We ran transition-state theory on HSE06-D3(BJ)//r2SCAN+rVV10 on the reaction O-MoCl4* + N2H4 → O-MoCl3(NHNH2)* + HCl (co-reactant's ligand exchange; following O-H* + MoCl5 → O-MoCl4* + HCl; the grafted Mo is bonded to one O of the surface) on alpha-cristobalite SiO₂ (101) surface, single silanol coverage 4.9 /nm² (surface cell area 1.63 nm²) (remark: r2SCAN+rVV10 missed its lab check on barriers; a lower path may exist) and found that its log10(rate/s⁻¹) per free site from the gas at 1 Torr, 400 °C is 1.4, its log10(k/s⁻¹) from the adsorbed state at 100 °C is -5.7, its log10(k/s⁻¹) from the adsorbed state at 200 °C is -1.9, its log10(k/s⁻¹) from the adsorbed state at 300 °C is 0.6 and its log10(k/s⁻¹) from the adsorbed state at 400 °C is 2.3.